compound	symmetry	system	functional	remark	result
aluminum diboride	P6/mmm, no. 191	(11-20) facet, 10.5 Å thick layer	rSCAN	-	density of states within about 0.2 eV of the Fermi level 0.157 states/eV per atom
ordered MoS0.5Se1.5	P2/m, no. 10	isolated sheet, 3-layer stack	LAK	doubtful	electron affinity 3.92 eV
tungsten trisulphide	P4/ncc, no. 130	isolated sheet, 2-layer stack	LDA	-	electron affinity 4.88 eV
ordered Si0.5Ge0.125Sn0.375	P2, no. 3	As on the Sn site (AsSn) (next to 2 Si and 2 Sn), 16.7% As substitution	PBEsol	-	density of states within about 0.4 eV of the Fermi level 0.175 states/eV per atom
ordered InGa0.5Al0.5O3	P-6m2, no. 187	neutral Al-on-In antisite defect (AlIn), calculated in a cell of 30 atoms	PBE+D3(BJ)	-	calculated widest gap near the Fermi level 1.562 eV; calculated gap between filled and empty levels 1.562 eV
IrSi2	-	thin film exposing the (111) face, ~10 Å thick, outermost Si replaced by Ge	WC+SOC	-	density of states within about 0.2 eV of the Fermi level 0.542 states/eV per atom
ordered In0.2Ga0.8P	R3m, no. 160	(11-20) facet, 3.9 Å thick layer	PBEsol	-	electron affinity 3.79 eV
Zn3InAlO6	R3m	Ga substituting for Zn (site 1 of 3), 1 in 12	PBEsol	doubtful	substitution energy -0.28 eV
Fe3Ni2	Immm	(001) surface, 6.7 Å film	PBE	-	mean distance to the nearest neighbour 2.440 Å; distance between the film's outermost nuclei 5.202 Å; shortest distance between two atoms 2.417 Å
tantalum monocarbide	P63mc, no. 186	neutral Ta-site vacancy (VTa) (site 2 of 2), calculated in a cell of 32 atoms	PBE	-	density of states within about 0.4 eV of the Fermi level 0.383 states/eV per atom
Ge2TiSiN4O2	P1, no. 1	-	PBEsol	-	mean distance from Ti to its 4 nearest neighbours 1.878 Å
ordered Ge0.5Si2.5N4	Pm, no. 6	neutral Ge-on-Si antisite defect (GeSi) (site 4 of 5), calculated in a cell of 28 atoms	HSE06@PBE	-	calculated widest gap near the Fermi level 5.526 eV; calculated gap between filled and empty levels 5.526 eV